r²SCAN+rVV10 run on Y3MgN (Pm-3m) finished: elongation of the equilibrium shape = 1, flatness of the equilibrium shape = 1, share of the equilibrium shape on its main form of face = 62 %, mean surface energy of the equilibrium shape = 1.29 J/m², formation energy of a 5 nm particle = -0.613 eV per atom, sphericity of the equilibrium shape = 0.92
DFT-r2SCAN run on La5Ir2O12 (#12) finished: elongation of the equilibrium shape = 1.09, flatness of the equilibrium shape = 1.3, share of the equilibrium shape on its main form of face = 45 %, mean surface energy of the equilibrium shape = 0.99 J/m², formation energy of a 5 nm particle = -2.682 eV per atom, sphericity of the equilibrium shape = 0.90
r²SCAN+D4 run on Sb3AsTe2 (#164) finished: elongation of the equilibrium shape = 1, flatness of the equilibrium shape = 2.33, share of the equilibrium shape on its main form of face = 47 %, mean surface energy of the equilibrium shape = 0.29 J/m², formation energy of a 5 nm particle = 0.052 eV per atom, sphericity of the equilibrium shape = 0.83
r²SCAN+rVV10 run on Ta17Se3S4 (#129) finished: elongation of the equilibrium shape = 1, flatness of the equilibrium shape = 5.35, share of the equilibrium shape on its main form of face = 73 %, mean surface energy of the equilibrium shape = 0.80 J/m², formation energy of a 5 nm particle = -0.372 eV per atom, sphericity of the equilibrium shape = 0.59
r²SCAN+rVV10 run on CaHgC4 (#69) finished: elongation of the equilibrium shape = 1.02, flatness of the equilibrium shape = 3.99, share of the equilibrium shape on its main form of face = 48 %, mean surface energy of the equilibrium shape = 0.95 J/m², formation energy of a 5 nm particle = -0.042 eV per atom, sphericity of the equilibrium shape = 0.69
DFT-r2SCAN run on RbHf3TiN5 (P3m1) finished: elongation of the equilibrium shape = 1, share of the equilibrium shape on its main form of face = 75 %, formation energy of a 5 nm particle = -1.536 eV per atom, sphericity of the equilibrium shape = 0.52
DFT-r2SCAN run on Ho5Os4Ge10 (#127) finished: elongation of the equilibrium shape = 1.03, flatness of the equilibrium shape = 1, share of the equilibrium shape on its main form of face = 38 %, mean surface energy of the equilibrium shape = 1.42 J/m², formation energy of a 5 nm particle = -0.390 eV per atom, sphericity of the equilibrium shape = 0.97
r²SCAN+rVV10 run on SnTe5 (#10) finished: elongation of the equilibrium shape = 1.05, flatness of the equilibrium shape = 1.21, share of the equilibrium shape on its main form of face = 23 %, mean surface energy of the equilibrium shape = 0.30 J/m², formation energy of a 5 nm particle = 0.022 eV per atom, sphericity of the equilibrium shape = 0.93
DFT-r2SCAN run on RbCa2Mo2ReO12 (#15) finished: elongation of the equilibrium shape = 1.04, flatness of the equilibrium shape = 1.1, share of the equilibrium shape on its main form of face = 36 %, mean surface energy of the equilibrium shape = 0.33 J/m², formation energy of a 5 nm particle = -2.394 eV per atom, sphericity of the equilibrium shape = 0.92
r²SCAN+rVV10 run on CsY3Zr5N9 (#156) finished: elongation of the equilibrium shape = 1
DFT-r2SCAN run on CuPS (#62) finished: elongation of the equilibrium shape = 1.07, flatness of the equilibrium shape = 1.1, share of the equilibrium shape on its main form of face = 37 %, mean surface energy of the equilibrium shape = 0.51 J/m², formation energy of a 5 nm particle = -0.224 eV per atom, sphericity of the equilibrium shape = 0.89
r²SCAN+rVV10 run on Ba3Ag4 (#12) finished: elongation of the equilibrium shape = 1.08, flatness of the equilibrium shape = 1.1, share of the equilibrium shape on its main form of face = 22 %, mean surface energy of the equilibrium shape = 0.60 J/m², formation energy of a 5 nm particle = -0.083 eV per atom
DFT-r2SCAN run on Ca2Sn3GeP4 (#12) finished: elongation of the equilibrium shape = 1.09, flatness of the equilibrium shape = 2.26, share of the equilibrium shape on its main form of face = 54 %, mean surface energy of the equilibrium shape = 0.26 J/m², formation energy of a 5 nm particle = -0.494 eV per atom, sphericity of the equilibrium shape = 0.76
DFT-r2SCAN run on wakefieldite (yttrium vanadate) finished: elongation of the equilibrium shape = 1.72, flatness of the equilibrium shape = 1, share of the equilibrium shape on its main form of face = 65 %, mean surface energy of the equilibrium shape = 0.79 J/m², formation energy of a 5 nm particle = -3.201 eV per atom, sphericity of the equilibrium shape = 0.84
DFT-r2SCAN run on ZnZr8N4 (#87) finished: elongation of the equilibrium shape = 1.07, flatness of the equilibrium shape = 1, share of the equilibrium shape on its main form of face = 42 %, mean surface energy of the equilibrium shape = 1.83 J/m², formation energy of a 5 nm particle = -1.017 eV per atom, sphericity of the equilibrium shape = 0.94
r²SCAN+rVV10 run on CuGa2AsTe2 (#119) finished: elongation of the equilibrium shape = 1, flatness of the equilibrium shape = 1.25, share of the equilibrium shape on its main form of face = 59 %, mean surface energy of the equilibrium shape = 0.60 J/m², formation energy of a 5 nm particle = -0.217 eV per atom, sphericity of the equilibrium shape = 0.92
r²SCAN+rVV10 run on Y10O9(O2)6 (#2) finished: elongation of the equilibrium shape = 1.34, flatness of the equilibrium shape = 2, share of the equilibrium shape on its main form of face = 54 %, mean surface energy of the equilibrium shape = 1.04 J/m², formation energy of a 5 nm particle = -3.035 eV per atom, sphericity of the equilibrium shape = 0.76
DFT-r2SCAN run on hafnium tungstate (HfW2O8) (#12) finished: elongation of the equilibrium shape = 1.26, flatness of the equilibrium shape = 2.39, share of the equilibrium shape on its main form of face = 50 %, mean surface energy of the equilibrium shape = 0.42 J/m², formation energy of a 5 nm particle = -2.620 eV per atom, sphericity of the equilibrium shape = 0.77
r²SCAN+rVV10 run on W23Sn3Bi3 (#28) finished: elongation of the equilibrium shape = 1, flatness of the equilibrium shape = 8.84, share of the equilibrium shape on its main form of face = 82 %, mean surface energy of the equilibrium shape = 0.73 J/m², sphericity of the equilibrium shape = 0.47
DFT-r2SCAN run on KAl7Si2F30 (#148) (remark: with most of the surface rearranged) finished: elongation of the equilibrium shape = 1, flatness of the equilibrium shape = 1.36, mean surface energy of the equilibrium shape = 0.64 J/m²
DFT-r2SCAN run on VNi (#123) finished: elongation of the equilibrium shape = 1.03, flatness of the equilibrium shape = 1, share of the equilibrium shape on its main form of face = 35 %, mean surface energy of the equilibrium shape = 2.91 J/m², formation energy of a 5 nm particle = 0.080 eV per atom, sphericity of the equilibrium shape = 0.96
DFT-r2SCAN run on Ba3LaBC25F5 (P1) (remark: with most of the surface rearranged) finished: elongation of the equilibrium shape = 1.09, flatness of the equilibrium shape = 8.22, share of the equilibrium shape on its main form of face = 72 %, mean surface energy of the equilibrium shape = 0.57 J/m²
r²SCAN+rVV10 run on Sr5Sb2As (Pnma) finished: elongation of the equilibrium shape = 1.11, flatness of the equilibrium shape = 1.05, share of the equilibrium shape on its main form of face = 22 %, mean surface energy of the equilibrium shape = 0.70 J/m², formation energy of a 5 nm particle = -1.081 eV per atom, sphericity of the equilibrium shape = 0.96
r²SCAN+rVV10 run on GaTaW8Se3S15 (#156) finished: elongation of the equilibrium shape = 1, share of the equilibrium shape on its main form of face = 80 %
r²SCAN+rVV10 run on Ba13B66 (P4/mmm) finished: elongation of the equilibrium shape = 1, flatness of the equilibrium shape = 5.19, share of the equilibrium shape on its main form of face = 74 %, mean surface energy of the equilibrium shape = 0.93 J/m², formation energy of a 5 nm particle = -0.338 eV per atom, sphericity of the equilibrium shape = 0.60
DFT-r2SCAN run on Ba4Nb6O13 (#99) finished: elongation of the equilibrium shape = 1, flatness of the equilibrium shape = 4.51, share of the equilibrium shape on its main form of face = 70 %, mean surface energy of the equilibrium shape = 0.55 J/m², formation energy of a 5 nm particle = -2.700 eV per atom, sphericity of the equilibrium shape = 0.64
DFT-r2SCAN run on β-niobium subnitride finished: elongation of the equilibrium shape = 1.08, flatness of the equilibrium shape = 1, share of the equilibrium shape on its main form of face = 47 %, mean surface energy of the equilibrium shape = 2.59 J/m², formation energy of a 5 nm particle = -0.777 eV per atom, sphericity of the equilibrium shape = 0.95
DFT-r2SCAN run on MgZr2N (R-3m) finished: elongation of the equilibrium shape = 1, flatness of the equilibrium shape = 1.15, mean surface energy of the equilibrium shape = 1.45 J/m², formation energy of a 5 nm particle = -0.759 eV per atom, sphericity of the equilibrium shape = 0.92
DFT-r2SCAN run on CsNaSr6Nb16O32 (#6) finished: elongation of the equilibrium shape = 1.02, flatness of the equilibrium shape = 4.2, share of the equilibrium shape on its main form of face = 69 %, mean surface energy of the equilibrium shape = 0.69 J/m², formation energy of a 5 nm particle = -2.690 eV per atom, sphericity of the equilibrium shape = 0.64
DFT-r2SCAN run on In3Si23 (#223) (remark: with most of the surface rearranged) finished: elongation of the equilibrium shape = 1, flatness of the equilibrium shape = 1, mean surface energy of the equilibrium shape = 0.91 J/m², formation energy of a 5 nm particle = 0.270 eV per atom, sphericity of the equilibrium shape = 0.97
r²SCAN+rVV10 run on Y8HfN8F2 (#12) finished: elongation of the equilibrium shape = 1, flatness of the equilibrium shape = 4.93, share of the equilibrium shape on its main form of face = 67 %, mean surface energy of the equilibrium shape = 0.65 J/m², formation energy of a 5 nm particle = -2.236 eV per atom, sphericity of the equilibrium shape = 0.58